θ-Al2O3, nearest-neighbor H_i–H_i pair, charge -1, spin 1/2, about C1 symmetry, nucleus: O with 3 Al at 1.77 to 1.88 Å, 2.26 Å from the atom with the most spin; r2SCAN on HSE06 geometries (remark: this charge is never the stable one; in a test radical the isotropic part was over 25% off the all-electron value); isotropic ¹⁷O hyperfine coupling a: -38.4 MHz; axial ¹⁷O hyperfine coupling b (A∥ = a + 2b): -6.85 MHz
β-Ga2O3 (C2/m), nearest-neighbor Fe_Ga–Zr_Ga pair, charge +1, spin 5/2, on the Ga site with 6 O at a mean 2.00 Å and the Ga site with 6 O at a mean 2.00 Å, about C1 symmetry, nucleus: O with 2 Ga at 1.84 Å and 1 Fe at 1.96 Å, 1.96 Å from the atom with the most spin; DD-PBE0 on HSE06 geometries; isotropic ¹⁷O hyperfine coupling a: -15.6 MHz; axial ¹⁷O hyperfine coupling b (A∥ = a + 2b): -1.85 MHz; quadrupole coupling eQVzz/h of ¹⁷O: 6.00 MHz; net spin on the atom (in its Voronoi cell): 0.110 electrons
monoclinic ZrO2, nearest-neighbor Al_Zr–Hf_Zr pair, charge 0, spin 1/2, about C1 symmetry, nucleus: O with 1 Al at 2.11 Å and 2 Zr at 2.32 to 2.33 Å, with the most spin; r2SCAN on HSE06 geometries (remark: a lower, rearranged state exists; in a test radical the isotropic part was over 25% off the all-electron value); isotropic ¹⁷O hyperfine coupling a: -97.1 MHz; axial ¹⁷O hyperfine coupling b (A∥ = a + 2b): -120 MHz
rutile TiO2 (P42/mnm), Os on Ti's site, charge -1, spin 1/2, about C2h symmetry, nucleus: O with 2 Ti at 1.89 to 1.95 Å and 1 Os at 2.02 Å, 2.02 Å from the atom with the most spin, mean of 2 alike; HSE06; isotropic ¹⁷O hyperfine coupling a: -1.54 MHz; axial ¹⁷O hyperfine coupling b (A∥ = a + 2b): -5.87 MHz; quadrupole coupling eQVzz/h of ¹⁷O: -3.52 MHz; field-gradient asymmetry η: 0.55; net spin on the atom (in its Voronoi cell): 0.042 electrons; net p spin on the atom (in its PAW sphere): 0.022 electrons
monoclinic HfO2 (P21/c), nearest-neighbor Si_Hf–N_i pair, charge +2, spin 1/2, about C1 symmetry, nucleus: O with 1 N at 1.30 Å and 2 Hf at 2.18 to 2.41 Å, 1.3 Å from the atom with the most spin; r2SCAN on HSE06 geometries (remark: in a test radical the isotropic part was over 25% off the all-electron value); isotropic ¹⁷O hyperfine coupling a: -30.6 MHz; axial ¹⁷O hyperfine coupling b (A∥ = a + 2b): -36.4 MHz
4H-SiC (P63mc), nearest-neighbor O_C–Ti_Si pair, 4H polytype, charge -1, spin 1/2, on the hexagonal site of C and the quasi-cubic site of Si, about Cs symmetry, nucleus: O with 2 Si at 1.68 Å and 1 Ti at 2.04 Å, part of the defect, 2.04 Å from the atom with the most spin; HSE06; isotropic ¹⁷O hyperfine coupling a: 10.2 MHz; axial ¹⁷O hyperfine coupling b (A∥ = a + 2b): 0.65 MHz; net spin on the atom (in its Voronoi cell): 0.002 electrons; net s spin on the atom (in its PAW sphere): -0.001 electrons; net p spin on the atom (in its PAW sphere): -0.006 electrons
HfZrO4 (Pc), Ti on Hf's site next to interstitial H, polar orthorhombic phase, Hf and Zr in alternate (001) planes, charge 0, spin 1/2, about C1 symmetry, nucleus: O with 1 Ti at 2.08 Å, 2 Zr at 2.12 to 2.23 Å and 1 Hf at 2.22 Å, 2.08 Å from the atom with the most spin; r2SCAN on HSE06 geometries (remark: in a test radical the isotropic part was over 25% off the all-electron value); isotropic ¹⁷O hyperfine coupling a: 1.84 MHz; axial ¹⁷O hyperfine coupling b (A∥ = a + 2b): -1.72 MHz
MgO (Fm-3m), nearest-neighbor Ti_Mg–H_i pair, charge -1, spin 1, about C3v symmetry, nucleus: O with 6 Mg at 2.09 to 2.12 Å, 3.61 Å from the atom with the most spin, mean of 3 alike; HSE06; isotropic ¹⁷O hyperfine coupling a: -0.26 MHz; axial ¹⁷O hyperfine coupling b (A∥ = a + 2b): -0.31 MHz; quadrupole coupling eQVzz/h of ¹⁷O: 0.12 MHz; net spin on the atom (in its Voronoi cell): 0.003 electrons; net p spin on the atom (in its PAW sphere): 0.001 electrons
zircon (ZrSiO4), H_i defect, charge 0, spin 1/2, about C1 symmetry, nucleus: O with 1 H at 0.99 Å, 1 Si at 1.69 Å and 2 Zr at 2.32 to 2.46 Å, 2.32 Å from the atom with the most spin; r2SCAN on HSE06 geometries (remark: this charge is never the stable one; in a test radical the isotropic part was over 25% off the all-electron value); isotropic ¹⁷O hyperfine coupling a: 0.41 MHz; axial ¹⁷O hyperfine coupling b (A∥ = a + 2b): -0.90 MHz
wurtzite ZnO (P63mc), In on Zn's site next to N on O's site, charge +1, spin 1/2, about C1 symmetry, nucleus: O with 4 Zn at 1.97 to 1.99 Å, 3.12 Å from the atom with the most spin; PBEsol on HSE06 geometries; isotropic ¹⁷O hyperfine coupling a: -7.58 MHz; axial ¹⁷O hyperfine coupling b (A∥ = a + 2b): -9.17 MHz; quadrupole coupling eQVzz/h of ¹⁷O: -0.63 MHz; net spin on the atom (in its Voronoi cell): 0.056 electrons
α-quartz SiO2 (P3221), C on O's site next to Zr on Si's site, charge +1, spin 1/2, about C1 symmetry, nucleus: O with 2 Si at 1.60 to 1.62 Å, 2.88 Å from the atom with the most spin; r2SCAN on HSE06 geometries (remark: a lower, rearranged state exists; in a test radical the isotropic part was over 25% off the all-electron value); isotropic ¹⁷O hyperfine coupling a: -7.23 MHz; axial ¹⁷O hyperfine coupling b (A∥ = a + 2b): -4.05 MHz
zircon-type HfSiO4, nearest-neighbor P_Si–v_Si pair, charge 0, spin 1/2, about C1 symmetry, nucleus: O with 1 O at 1.31 Å and 2 Hf at 2.18 to 2.29 Å, 1.31 Å from the atom with the most spin; r2SCAN on HSE06 geometries (remark: in a test radical the isotropic part was over 25% off the all-electron value); isotropic ¹⁷O hyperfine coupling a: -38.9 MHz; axial ¹⁷O hyperfine coupling b (A∥ = a + 2b): -47.7 MHz